Crystal	Symmetry	Case	Method	Remark	Result
cubic In₂O₃ (Ia-3) doped with 1.9×10²¹ cm⁻³ I (4.17% of the O sites)	-	periodic charge-neutral doping, pristine r2SCAN lattice constants	DFT (r2SCAN)	not checked against measurements	average linear lattice strain if the cell were allowed to relax 1.861 %; Δa/a per unit doping concentration 9.75 Å^3; calculated bandgap shift caused solely by the dopants' lattice strain -0.317 eV
zinc-blende GaP	F-43m	S on P's site next to a vacancy of Ga, in its lowest form at each charge	DFT (r2SCAN)	not checked against measurements	V_rel (q = -2, EF = VBM) -11.4 Å^3; charge-state -2 relaxation volume, Fermi level pinned to the conduction band edge -5.3 Å^3; change in formation energy per unit tensile biaxial strain in the (001) plane for charge state -2 with the Fermi level at the valence band maximum 72 meV/%; lowest slope of formation energy vs. tensile strain among defect orientations, uniaxial stress along [110], charge -2, Fermi level at the valence band maximum 33 meV/%; maximum strain derivative of the defect formation energy over orientations, uniaxial tension along [110], charge state -2, Fermi level at the VBM 38 meV/%
Ge(111) with a full layer of F, one on each top Ge atom	-	etch step Cl2(g) → Cl (on a further Ge) + Cl (on a further Ge), with the surface's Ge-Ge and Ge-Ge parted, and Ge-F formed (the first reaction of Cl2 near the Ge-Ge back bond of (*Ge)GeF3; once the site has reacted with 2 F2), 1.25 nm² surface cell	rev-vdW-DF2//r2SCAN+rVV10	r2SCAN+rVV10 missed its lab check on barriers; a ligand bridges two atoms, which the equation doesn't show; an adsorbed atom starts beneath the surface; another bond may react more easily	reverse barrier 1.77 eV
amorphous Ga-Zn-O with Ga:Zn = 1:2	-	O atom (bonded to 4 Zn; 3.93 Å from the defect) at an O vacancy (charge +2; the missing O was bonded to 1 Ga and 3 Zn; nearest metals Zn at 2.3 Å, Zn at 2.8 Å, Zn at 3.3 Å, Zn at 3.3 Å and Zn at 3.6 Å)	HSE06 on r2SCAN geometries	such values missed their lab check; a learned potential made the glass; includes a lasting rearrangement of the glass	C_Q(¹⁷O) 3.90 MHz
Co	P63/mmc	in shear on (0001) along [2-1-10], other stresses relaxed	DFT (PBEsol)	past the first instability in PBEsol	ΔV/V0 at shear strain γ = 12.2% 0.7 %; ΔV/V0 at shear strain γ = 14% 0.9 %; ΔV/V0 at shear strain γ = 14.9% 1.0 %; ΔV/V0 at shear strain γ = 16.2% 1.1 %; ΔV/V0 at shear strain γ = 17.5% 1.3 %
Si(OSiH₃)(OH)F-OSiH₃ cluster model of SiO₂ at the second transition state of Si–O cleavage by H₃PO₄(aq) with H₃O⁺(aq)	-	3 further explicit waters, etchant at 1 mol/L, its parts already together, associative path; at this point: H transfer	ωB97M-V/SMD//B3LYP-D4	-	WBI of the Si–O bond to the leaving group 0.49; IAO net charge q(Si) of the central atom 1.92 e; IAO charge on the leaving O -0.92 e
β-Ga₂O₃	-	Mg_Ga–Va_Ga center, 4-fold O-coordinated Ga site (mean distance 1.84 Å) and 6-fold O-coordinated Ga site (mean distance 2.00 Å), total magnetic moment 2 μB for q = -2 and 1 μB for q = -3, metastable configuration for q = -3	hybrid DFT (HSE06)	the pair isn't bound at some charges; its two charges lie on unlike sites	trap level Et − Ev (2−/3−) 2.61 eV; trap depth Ec − Et (2−/3−) 1.59 eV
α-cristobalite SiO2(101) with 4.9 single silanols per nm²	-	band of the antisymmetric C-H stretch of CH3 bonded to O (6 modes per cell) at the reacting site after the step O-H* + Si(nPr)(OMe)3 → O-Si(OMe)3* + C3H8, 1.6 nm² cell	DFT (PBEsol)	not checked against measurements; the product may have lower forms	out-of-plane IR intensity per cell 21 km/mol
amorphous In-Ga-Zn oxide (In:Ga:Zn = 1:3:6)	-	O vacancy with one H 4.0 Å away (charge 0; as H on metal; the missing O was bonded to 1 Ga and 3 Zn; the metals nearest to the vacant site are Zn at 1.6 Å, Zn at 1.7 Å, Zn at 1.8 Å, Zn at 3.5 Å and Zn at 3.5 Å)	hybrid DFT (HSE06)	not checked against measurements; a learned potential made the glass	energy relative to the average of the two neighboring charge states (positive if this form is never stable) 0.81 eV
Si(111), with one OH on each top Si atom	-	band of the bend of OH bonded to Si (5 modes per cell) at the reacting site before the step O-H* + SiMe3(NMe2) → O-SiMe3* + HNMe2, 1.2 nm² cell	rev-vdW-DF2	not checked against measurements; an idealized termination	out-of-plane IR intensity per cell 140 km/mol
electrode reaction [TiF₃(H₂O)₃]⁺ + e⁻ = [TiF₃(H₂O)₃] in aqueous solution	-	-	PBE0-D3(BJ)/SMD//B3LYP-D4 with 12 explicit outer waters	the method's mean absolute error on like measurements is 0.19 V	standard reduction potential on the SHE scale 0.12 V
amorphous In-Ga-O with In:Ga = 3:1	-	O atom (bonded to 3 In and 1 Ga; 3.97 Å from the defect) at interstitial H (charge +1; as a hydroxyl; nearest metals In at 2.7 Å, In at 2.7 Å, In at 2.8 Å, In at 2.9 Å and In at 3.0 Å)	LAK on r2SCAN geometries	such values missed their lab check; a learned potential made the glass; includes a lasting rearrangement of the glass; the sign means little, as η is near 1	C_Q(¹⁷O) -1.95 MHz
Ta(110) (clean surface)	-	F atom (bonded to 3 Ta of the surface; one of 2 alike) of reacted XeF2 (split into Xe (with no bond to the surface) and 2 × F (on Ta)), surface concentration Γ = 0.81 nm⁻²	RPBE ΔSCF on r2SCAN+rVV10 geometries	not checked against measurements; other products may be lower	F 1s binding energy shift relative to F bonded to Xe in gas-phase XeF₂ (work function of the adsorbate-free surface added) -1.29 eV
amorphous In-Ga-Zn-O (In:Ga:Zn = 1:2:1)	-	In atom (bonded to 4 O; 3.60 Å from the defect) at interstitial H (charge -1; as H on metal; nearest metals Ga at 1.6 Å, Ga at 1.8 Å, Ga at 2.8 Å, In at 3.0 Å and Ga at 3.2 Å)	HSE06 on r2SCAN geometries	such values missed their lab check, which had only other elements; a learned potential made the glass; usually not the lowest form at this charge	C_Q(¹¹⁵In) -227 MHz
interstitial O near the interface of HfO2/SiO2 on Si(110)	-	1.6 Å into the amorphous HfO2 from interface 3, the second interface of SiO2 with HfO2, bonded to 2 Hf + 1 O at charge 0, bonded to 3 Hf at charge -2	DFT (r2SCAN)	one site in one model; shallow levels aren't counted; the defect moves or rebonds away from this site	charge state of lowest formation energy over the whole Si band gap -2 e
Cu(100) (clean surface)	-	surface Cu atom (bonded to 8 Cu, and to N of the adsorbate; 0.3 Å above the adsorbate-free surface's top heavy atom) beside intact adsorbed SiMe3(NMe2), surface concentration Γ = 0.99 nm⁻²	PBEsol ΔSCF on r2SCAN+rVV10 geometries	its lab check passed, but had no case like this	Cu 2p3/2 BE (vs. EF, one-point calibration to experiment) 932.31 eV; binding energy offset of the copper 2p3/2 photoemission peak from the substrate's own peak -0.50 eV
a-HfO₂-coated a-InGa₃Zn₂O₈	-	Hf atom (bonded to 6 O at 2.04 to 2.22 Å; 5.2 Å from the defect's centre; at the interface) at an O vacancy with added N (charge +4; spin moment 1 μB; at the interface) in a stack	HSE06 ΔSCF	atoms' shifts narrowly missed their lab check; one small model of the interface; the mean of any spin-split line; includes a wider rearrangement of the stack; atoms move off their sites; the frozen core made Hf's shifts 21% too large in test molecules	EB(Hf 4f, with defect) − EB(Hf 4f, same atom without defect) 0.97 eV
CO adsorbed on amorphous Si₃N₄ (F: 4.3 nm⁻², NH: 4.3 nm⁻²)	-	coverage 0.86 per nm², reacted: its C on 1 N and 1 Si, inserted into a surface bond, and in the surface 1 Si-N bond opened	rev-vdW-DF2//r2SCAN+rVV10	not checked against measurements; one small patch, and a learned potential made the glass; the surface is metastable, as it has a lower form; other products may be lower	adsorption energy of the reacted state relative to the gas-phase molecule (negative if exothermic) -0.53 eV
amorphous HfSiO4	-	reaction Si-O + CH3OH → Si-OCH3 + H-O of one molecule with one Si-O bond, at one 1.66 Å bond picked as typical, with the attacked Si bonded to 4 O, and the leaving O to 1 Si and 2 Hf at angles of 100° and 101° to the bond	PBE0-D3(BJ) on r2SCAN+rVV10 geometries	barely checked against measurements; a learned potential made the glass; probably about 0.2 eV too low, to judge by coupled cluster on molecules; the search is unsure in glasses with a metal; the highest of 2 saddles; a higher saddle may lie on the way	ETS (vs. free gas + empty glass) 1.70 eV
wurtzite GaN with Ca on 4.17% of the cation sites and Sn on 4.17% of the cation sites	-	stress-free, one quasi-random Ga44Ca2Sn2N48 cell	r2SCAN+rVV10	-	average Z*_Born(Ga) for directions perpendicular to c 2.65 e; average Born effective charge of Ga, ∥ c 2.78 e; average Z*_Born(Ca) for directions perpendicular to c 2.15 e; average Born effective charge of Ca, ∥ c 2.28 e; average Z*_Born(Sn) for directions perpendicular to c 3.24 e; average Born effective charge of Sn, ∥ c 3.46 e
Nb₄N₃	I4/mmm	Niᵢ diffusion	HSE06 on r2SCAN geometries	not checked against measurements; a lower path may be missing; a hybrid on so coarse a k-mesh is unreliable in a metal	activation energy for migration within the (001) plane 3.54 eV
bare 4H-SiC(112̄0)	-	C atom (bonded to 2 C and N, and to C of the surface) of intact adsorbed aniline, surface concentration Γ = 0.93 nm⁻²	HSE06 ΔSCF on r2SCAN+rVV10 geometries	not checked against measurements	C 1s core-level shift relative to C bonded to N and 2 C in gas-phase aniline 0.73 eV
intermediate of the gas-phase reaction Ru(C2H5)Cp(CO)2 + Si(OH)(CH3)(OSiH3)2 → Ru(OSi(CH3)(OSiH3)2)Cp(CO)2 + C2H6	-	singlet, in which the incoming O or N is bound to a CO's carbon, off the path; second reactant: a molecular model of a silanol beside a methyl; surface modeled: a low-k organosilicate	ωB97X-D3(BJ)	-	hydrogen–carbon distance for the bond that the reaction forms 1.15 Å; H-C MBO (bond formed on reaction) 0.78
transition state of the gas-phase oxygen transfer Rh(hfac)(CO) + N2O → RhO(hfac)(CO) + N2	-	singlet path; hfac: hexafluoroacetylacetonate	ωB97X-D3(BJ)	-	magnitude of the imaginary vibrational frequency 784 1/cm; internuclear distance R(Rh–N) of the additional bond between the two reactant fragments 2.97 Å; Mayer bond order for the additional inter-reactant Rh-N bond 0.15; sum of Hirshfeld charges on the atoms of the first reactant -0.03 e
W/Ti(0001) (single adatom)	-	-	transition-state theory on r2SCAN+rVV10 with PBEsol's prefactor	this method missed its lab check on barriers; functionals disagree on its spin; only a scale, as the barrier is under 3 kT	per-path rate constant for hopping in the lowest-barrier direction at 100 °C 8.7e+10 s⁻¹; per-path rate constant for hopping in the lowest-barrier direction at 250 °C 2e+11 s⁻¹; per-path rate constant for hopping in the lowest-barrier direction at 400 °C 3.1e+11 s⁻¹
half a monolayer of O in threefold-hollow sites on W(110), 2×1	-	band of the W-O stretch of O bonded to Hf and two W (one mode per cell) at the reacting site after the step HfCl4 → HfCl3* + Cl*, cell area 1.1 nm²	DFT (PBEsol)	such values missed their lab check in r2SCAN+rVV10; the product may have lower forms	band position (harmonic approximation) 416 1/cm
bare (1̄11) surface of monoclinic ZrO₂	-	surface Zr atom (bonded to 6 O, and to F of the adsorbate; 0.8 Å below the adsorbate-free surface's top heavy atom; one of 2 alike) beside reacted CF2 (split into CF (on O and Zr) and F (on Zr)), surface concentration Γ = 0.75 nm⁻²	HSE06 ΔSCF on r2SCAN+rVV10 geometries	its lab check passed, but had no case like this; its calibration, in a metal, may not carry over; other products may be lower; less sure for a transition metal in a compound	EB(Zr 3d5/2) (adsorbate-free surface E_vac = 0, calibrated to one experimental line) 186.76 eV
gaseous HfPhCl3	-	name: trichloro(phenyl)hafnium	binary-encounter-Bethe (BEB) theory on G0W0 levels//ωB97X-D3(BJ)	not checked against measurements	peak value of the total electron ionisation cross-section Q_ion 28.0 Å²; electron energy at the peak of the ionisation cross section 70 eV
bare TiN(100)	-	ordered monolayer of the phosphonic acid C11H26NO3P (R-PO(OH)2 → RPO3H* + ½ H2, R = 11-aminoundecyl), 3.74 molecules per nm², 1 per cell	rev-vdW-DF2	this kind of calculation missed its lab check	monolayer height, measured from the uncoated surface's highest atom to the molecules' highest atom with H omitted 12.7 Å
*HCHO → *HCO + *H on PF₃*-precovered Ru(0001), 2.9 PF₃* nm⁻²	-	surface cell area 1.02 nm²	harmonic transition-state theory on optB88-vdW//rev-vdW-DF2	the same calculation in rev-vdW-DF2 missed its lab check on clean surfaces' barriers	log10(k1/s⁻¹), forward step, T = 200 °C 11.8; log10(k1/s⁻¹), forward step, T = 300 °C 12.1; log10(k1/s⁻¹), forward step, T = 400 °C 12.3; log10 of the site-normalized backward rate constant in s⁻¹ at unit coverages, 300 °C 8.5
w-AlN	-	Ir_Al defect, q = -1, S = 3/2, n_def = 1×10²⁰ cm⁻³, without phonon–carrier scattering, orientational average	PBEsol (partly with r2SCAN force constants) + T-matrix and Boltzmann transport	the same calculation in r2SCAN missed its lab check on dopants that give free carriers; leaves out scattering by the defect's spin or reorientation	κ_lat at 300 K with the defects modeled as pure mass disorder 111 W/(m K)
HfZrO4	Pc	C on O's site next to C on O's site, polar orthorhombic phase, Hf and Zr in alternate (001) planes, charge +4, at a 4-fold site of O, C1 symmetry, local vibrational mode: the highest of 4, shared by the defect's C and C	PBEsol at r2SCAN's lattice	its lab check passed, but had no case like this; the structure may be metastable in r2SCAN	harmonic wavenumber ν̃ 1470 1/cm